Computed values

With transition-state theory on rev-vdW-DF2//r²SCAN+rVV10 (no better than guessing on published processes), we obtain for the initial uptake of (cyclopentadienyl)tris(dimethylamido)hafnium after the inhibitor butyl(dimethylamino)dimethylsilane (100 Pa; a full layer wherever it stays) on bare W(110) versus amorphous SiO2 with 4.1 OH per nm² (precursor at 10 Pa) (remark: this method missed its lab check on sticking probabilities; first steps on ideal surfaces, not a film's selectivity; one patch of a glass that a learned potential made; the slab has a lower form; this approach missed its lab check on selectivity; uptake on SiO2 is rough; uptake on W(110) is rough) a log10[uptake rate on W(110) / uptake rate on SiO₂] at 150 °C of -6.0, a log10[uptake rate on W(110) / uptake rate on SiO₂] at 250 °C of -5.5 and a log10[uptake rate on W(110) / uptake rate on SiO₂] at 350 °C of -5.1.